Computed values

RPBE//r2SCAN+rVV10 predicts that the ligand transfer O* + BF3 → O-BF2* + F*, which hands F to a top Zn atom (originally bonded to 3 O) on bare wz-ZnO(10-10) (simulation cell with a 1.34 nm² cross-section parallel to the surface) (remark: not checked against measurements) has an adsorption energy before reaction (negative if bound) of -0.91 eV and a reaction energy (from the separated reactants to the product) of -0.72 eV.
ωB97M-V//r2SCAN+rVV10 predicts that the etch step *PH + HBr(g) → Br (on 2 In) + *PH-H (HBr splitting its H-Br bond) on InP(100)-(2×2), ending in P dimers with one H each (simulation cell with a 1.39 nm² cross-section parallel to the surface) (remark: not checked against measurements) has an adsorption energy before reaction (negative if bound) of -0.33 eV and a reaction energy (from the separated reactants to the product) of -1.28 eV.
RPBE//r2SCAN+rVV10 gives the etch step (*O)3Si(CF3) + HCl(g) → (*O)2SiCl(CF3) + *OH (HCl breaking the Si-O back bond) on α-cristobalite SiO2(101) surface with 4.9 single silanols/nm² (computational cell spanning 1.63 nm² in the surface plane) (remark: not checked against measurements) an adsorption energy before reaction (negative if bound) of -0.07 eV, a reaction energy (from the separated reactants to the product) of 0.68 eV and a reaction energy (from the separated reactants to the product, at the best site found) of 0.58 eV.
HSE06-D3(BJ)//r2SCAN+rVV10 gives the reaction SiH4(g) → SiH3* + H* (dissociative adsorption) at the two atoms of one dimer (bare Si and bare Si) on clean silicon (001) 2×1 surface under an equibiaxial in-plane strain of +1.5% (cell cross-section 2.44 nm² parallel to the surface) (remark: not checked against measurements) an adsorption energy before reaction (negative if bound) of -0.48 eV and a reaction energy (from the separated reactants to the product) of -2.30 eV.